First-principles data

Boron on the silicon site neighboring hydrogen at an interstitial site in low quartz (O2Si) (M_tot = 1 μ_B at q = +1, M_tot = 0 μ_B at q = 0) was studied in HISS (remark: such values missed their lab check), where its Franck–Condon relaxation energy in charge state 0 after a vertical transition from charge state +1 equals 2.20 eV.

Fluorine at an interstitial site in monoclinic HfO2 in P2_1/c (M_tot = 2 μ_B at q = +1, M_tot = 1 μ_B at q = 0, metastable state at q = +1) was studied in HISS (remark: the same atoms are lower as another defect; from an extrapolated curve; such values missed their lab check), where its Franck–Condon relaxation energy in charge state +1 after a vertical transition from charge state 0 equals 1.31 eV and its electron–phonon coupling strength (Huang–Rhys factor) in charge state +1, from the geometry of charge state 0 equals 43.

Within r2SCAN meta-GGA, an oxygen vacancy defect in wurtzite OZn (M_tot = 0 μ_B at q = +2, M_tot = 1 μ_B at q = +1) (remark: one charge is never the lowest (negative U); such values missed their lab check) is found to have a Franck–Condon relaxation energy in charge state +2 after a vertical transition from charge state +1 of 1.10 eV, an electron–phonon coupling strength (Huang–Rhys factor) in charge state +2, from the geometry of charge state +1 of 70, an effective mode energy in charge state +2, one-dimensional +2/+1 configuration coordinate of 13 meV and an effective mode energy in charge state +1, one-dimensional +2/+1 configuration coordinate of 13 meV.

Phosphorus on the nitrogen site in beta-N4Si3 in P6_3/m (N site, CN = 3 (Si), d_avg = 1.74 Å, M = 1 μB (q = -1), 0 μB (q = -2), metastable at q = -1) was studied in HSE06 hybrid DFT (remark: one charge is never the lowest (negative U); such values missed their lab check), where its Franck–Condon relaxation energy in charge state -1 after a vertical transition from charge state -2 equals 0.93 eV, its electron–phonon coupling strength (Huang–Rhys factor) in charge state -1, from the geometry of charge state -2 equals 22, its effective mode energy in charge state -1, one-dimensional -1/-2 configuration coordinate equals 36 meV, its Franck–Condon relaxation energy in charge state -2 after a vertical transition from charge state -1 equals 1.07 eV, its electron–phonon coupling strength (Huang–Rhys factor) in charge state -2, from the geometry of charge state -1 equals 23 and its effective mode energy in charge state -2, one-dimensional -1/-2 configuration coordinate equals 41 meV.

Within HISS, N on Ge's site next to a vacancy of Ge in diamond-cubic Ge in Fd-3m (net spin 1 μB at charge -2 and 0 μB at charge -3) (remark: such values missed their lab check) is found to have a Franck–Condon relaxation energy in charge state -2 after a vertical transition from charge state -3 of 0.12 eV, an electron–phonon coupling strength (Huang–Rhys factor) in charge state -2, from the geometry of charge state -3 of 10, an effective mode energy in charge state -2, one-dimensional -2/-3 configuration coordinate of 12 meV, a Franck–Condon relaxation energy in charge state -3 after a vertical transition from charge state -2 of 0.14 eV, an electron–phonon coupling strength (Huang–Rhys factor) in charge state -3, from the geometry of charge state -2 of 12 and an effective mode energy in charge state -3, one-dimensional -2/-3 configuration coordinate of 12 meV.

Within HISS, Co on Hf's site in HfZrO4 in Pc (net spin 3 μB at charge -2 and 2 μB at charge -3) (remark: a lower electronic state was found; such values missed their lab check) is found to have a Franck–Condon relaxation energy in charge state -2 after a vertical transition from charge state -3 of 1.28 eV, an electron–phonon coupling strength (Huang–Rhys factor) in charge state -2, from the geometry of charge state -3 of 41, an effective mode energy in charge state -2, one-dimensional -2/-3 configuration coordinate of 27 meV, a Franck–Condon relaxation energy in charge state -3 after a vertical transition from charge state -2 of 1.04 eV, an electron–phonon coupling strength (Huang–Rhys factor) in charge state -3, from the geometry of charge state -2 of 39 and an effective mode energy in charge state -3, one-dimensional -2/-3 configuration coordinate of 22 meV.

Osmium on the aluminum site in alpha-Al2O3 (M_tot = 3 μ_B at q = +2, M_tot = 2 μ_B at q = +1) was studied in DD-r²SCAN (remark: such values missed their lab check), where its Franck–Condon relaxation energy in charge state +2 after a vertical transition from charge state +1 equals 1.11 eV, its electron–phonon coupling strength (Huang–Rhys factor) in charge state +2, from the geometry of charge state +1 equals 13, its effective mode energy in charge state +2, one-dimensional +2/+1 configuration coordinate equals 80 meV, its Franck–Condon relaxation energy in charge state +1 after a vertical transition from charge state +2 equals 1.12 eV, its electron–phonon coupling strength (Huang–Rhys factor) in charge state +1, from the geometry of charge state +2 equals 13 and its effective mode energy in charge state +1, one-dimensional +2/+1 configuration coordinate equals 80 meV.

Within HISS, an indium vacancy defect in GaInO4Zn in P2/m (ordered cation arrangement, at the In site with 6 O nearest neighbours, mean distance 2.19 Å, net magnetization 2 μB in charge state -1 and 1 μB in charge state -2) (remark: one charge is never the lowest (negative U); such values missed their lab check) is found to have a Franck–Condon relaxation energy in charge state -1 after a vertical transition from charge state -2 of 1.27 eV, an electron–phonon coupling strength (Huang–Rhys factor) in charge state -1, from the geometry of charge state -2 of 40, an effective mode energy in charge state -1, one-dimensional -1/-2 configuration coordinate of 28 meV, a Franck–Condon relaxation energy in charge state -2 after a vertical transition from charge state -1 of 1.38 eV, an electron–phonon coupling strength (Huang–Rhys factor) in charge state -2, from the geometry of charge state -1 of 37 and an effective mode energy in charge state -2, one-dimensional -1/-2 configuration coordinate of 33 meV.

Rhenium on the zirconium site in monoclinic O2Zr (M_tot = 3 μ_B at q = 0, M_tot = 2 μ_B at q = -1) was studied in HISS (remark: such values missed their lab check), where its Franck–Condon relaxation energy in charge state 0 after a vertical transition from charge state -1 equals 0.91 eV, its electron–phonon coupling strength (Huang–Rhys factor) in charge state 0, from the geometry of charge state -1 equals 14, its effective mode energy in charge state 0, one-dimensional 0/-1 configuration coordinate equals 58 meV, its Franck–Condon relaxation energy in charge state -1 after a vertical transition from charge state 0 equals 0.86 eV, its electron–phonon coupling strength (Huang–Rhys factor) in charge state -1, from the geometry of charge state 0 equals 14 and its effective mode energy in charge state -1, one-dimensional 0/-1 configuration coordinate equals 55 meV.

N on Al's site in wurtzite AlN in P63mc (net spin 0 μB at charge 0 and 1 μB at charge -1, in a metastable form at charge 0) was studied in HSE06 hybrid DFT (remark: a lower electronic state was found; such values missed their lab check), where its Franck–Condon relaxation energy in charge state 0 after a vertical transition from charge state -1 equals 1.12 eV, its electron–phonon coupling strength (Huang–Rhys factor) in charge state 0, from the geometry of charge state -1 equals 22, its effective mode energy in charge state 0, one-dimensional 0/-1 configuration coordinate equals 45 meV, its Franck–Condon relaxation energy in charge state -1 after a vertical transition from charge state 0 equals 1.08 eV, its electron–phonon coupling strength (Huang–Rhys factor) in charge state -1, from the geometry of charge state 0 equals 22 and its effective mode energy in charge state -1, one-dimensional 0/-1 configuration coordinate equals 43 meV.

Within HSE06 hybrid DFT, a vacancy of P in zinc-blende InP in F-43m (net spin 1 μB at charge +2 and 0 μB at charge +1) (remark: one charge is never the lowest (negative U); such values missed their lab check) is found to have a Franck–Condon relaxation energy in charge state +1 after a vertical transition from charge state +2 of 0.65 eV.

Phosphorus on the carbon site neighboring a silicon vacancy defect in 4H-CSi (C at the h site, Si at the k site, total moment 1 μB for q = -2 and 0 μB for q = -3, metastable geometry for q = -3) was studied in DD-r²SCAN (remark: the same atoms are lower as another defect; such values missed their lab check), where its Franck–Condon relaxation energy in charge state -2 after a vertical transition from charge state -3 equals 0.32 eV, its electron–phonon coupling strength (Huang–Rhys factor) in charge state -2, from the geometry of charge state -3 equals 6.5, its effective mode energy in charge state -2, one-dimensional -2/-3 configuration coordinate equals 40 meV, its Franck–Condon relaxation energy in charge state -3 after a vertical transition from charge state -2 equals 0.35 eV, its electron–phonon coupling strength (Huang–Rhys factor) in charge state -3, from the geometry of charge state -2 equals 6.7 and its effective mode energy in charge state -3, one-dimensional -2/-3 configuration coordinate equals 44 meV.

O on P's site in zinc-blende GaP in F-43m (net spin 0 μB at charge +1 and 1 μB at charge 0) was studied in HISS (remark: this level is far from its measurements; such values missed their lab check), where its Franck–Condon relaxation energy in charge state +1 after a vertical transition from charge state 0 equals 0.52 eV, its electron–phonon coupling strength (Huang–Rhys factor) in charge state +1, from the geometry of charge state 0 equals 28, its effective mode energy in charge state +1, one-dimensional +1/0 configuration coordinate equals 18 meV, its Franck–Condon relaxation energy in charge state 0 after a vertical transition from charge state +1 equals 0.35 eV, its electron–phonon coupling strength (Huang–Rhys factor) in charge state 0, from the geometry of charge state +1 equals 20 and its effective mode energy in charge state 0, one-dimensional +1/0 configuration coordinate equals 17 meV.

Within r2SCAN meta-GGA, zinc on the silicon site in N2OSi2 in Cmc2_1 (M_tot = 1 μ_B at q = -1, M_tot = 0 μ_B at q = -2) (remark: such values missed their lab check) is found to have a Franck–Condon relaxation energy in charge state -1 after a vertical transition from charge state -2 of 0.48 eV, an electron–phonon coupling strength (Huang–Rhys factor) in charge state -1, from the geometry of charge state -2 of 6.6, an effective mode energy in charge state -1, one-dimensional -1/-2 configuration coordinate of 50 meV, a Franck–Condon relaxation energy in charge state -2 after a vertical transition from charge state -1 of 0.56 eV, an electron–phonon coupling strength (Huang–Rhys factor) in charge state -2, from the geometry of charge state -1 of 7.4 and an effective mode energy in charge state -2, one-dimensional -1/-2 configuration coordinate of 56 meV.

A tantalum substitutional in diamond cubic Si in Fd-3m (M_tot = 0 μ_B at q = +1, M_tot = 1 μ_B at q = 0) was studied in DD-r²SCAN (remark: such values missed their lab check), where its Franck–Condon relaxation energy in charge state +1 after a vertical transition from charge state 0 equals 0.08 eV and its Franck–Condon relaxation energy in charge state 0 after a vertical transition from charge state +1 equals 0.54 eV.

A nitrogen vacancy defect neighboring hydrogen at an interstitial site in wurtzite GaN (M_tot = 0 μ_B at q = +2, M_tot = 1 μ_B at q = +1) was studied in r2SCAN meta-GGA (remark: one charge is never the lowest (negative U); from an extrapolated curve; such values missed their lab check), where its Franck–Condon relaxation energy in charge state +1 after a vertical transition from charge state +2 equals 1.09 eV.